At the r2SCAN with hybrid band edges level, a film of a-Si0.8Al0.2O1.63N0.18 on 4H-SiC (remark: a learned potential made the glass) shows a valence band discontinuity (barrier for holes) of 2.861 eV.
At the r2SCAN with HSE06 band edges level, a-HfO2 with a crystalline WZrN2 overlayer, with 2 interfacial O atoms per nm² (remark: a learned potential made the glass; doubtful) shows a p-type Schottky barrier height of 3.318 eV.
According to r2SCAN with hybrid band edges, a film of a-Nb0.5Ti0.5O1.37N0.59 on GaN (remark: a learned potential made the glass) has a valence band discontinuity (barrier for holes) of -0.17 eV.
At the r2SCAN with hybrid band edges level, a film of a-Zr0.9Ba0.1O1.38N0.35 on GaN (remark: a learned potential made the glass) shows a valence band discontinuity (barrier for holes) of 0.182 eV.
At the r2SCAN with HSE06 band edges level, a-SiO2 with a Ta3Fe overlayer (remark: a learned potential made the glass; doubtful) shows a p-type Schottky barrier height of 5.256 eV.
At the r2SCAN with HSE06 band edges level, largely disordered LuRh on amorphous HfSiO4 (remark: a learned potential made the glass; doubtful) shows a p-type Schottky barrier height of 4.905 eV.
At the r2SCAN with HSE06 band edges level, a-ZrO2 with a largely disordered Y3Rh overlayer, with 7 interfacial O atoms per nm² (remark: a learned potential made the glass; doubtful) shows a p-type Schottky barrier height of 4.424 eV.
According to r2SCAN+rVV10 with HSE06 band edges, Fm-3m ThN(100) on Pnma CsPbBr3(010) (remark: this method failed a lab check: a barrier's change between two metals on one substrate) has a p-type Schottky barrier height of 0.86 eV.
According to r2SCAN with HSE06 band edges, a-HfO2 with a crystalline Ir3Pt overlayer, with 4.5 interfacial O atoms per nm² (remark: a learned potential made the glass; doubtful) has a p-type Schottky barrier height of 2.144 eV.
At the r2SCAN with HSE06 band edges level, a-HfO2 with an AlCo overlayer (remark: a learned potential made the glass; doubtful) shows a p-type Schottky barrier height of 4.121 eV.
At the r2SCAN with hybrid band edges level, a film of a-Ti0.6Zr0.4O1.22N0.52 on 4H-SiC (remark: a learned potential made the glass) shows a valence band discontinuity (barrier for holes) of 0.887 eV.
According to r2SCAN with HSE06 band edges, crystalline Ni3Ta on amorphous HfO2 with 7 O/nm² between them (remark: a learned potential made the glass; doubtful) has a p-type Schottky barrier height of 3.343 eV.
According to r2SCAN with HSE06 band edges, a-Al2O3 with a crystalline Zr3Ti overlayer, with 2 interfacial O atoms per nm² (remark: a learned potential made the glass; doubtful) has a p-type Schottky barrier height of 4.707 eV.
According to r2SCAN with hybrid band edges, amorphous Ti0.9Sn0.1O2 on GaN (remark: a learned potential made the glass) has a valence band discontinuity (barrier for holes) of 1.023 eV.
According to r2SCAN with HSE06 band edges, a-SiO2 with an Os overlayer (remark: a learned potential made the glass; doubtful) has a p-type Schottky barrier height of 4.60 eV.
According to r2SCAN with HSE06 band edges, crystalline ZrAlC2 on amorphous Al2O3 with 7 O/nm² between them (remark: a learned potential made the glass; doubtful) has a p-type Schottky barrier height of 3.482 eV.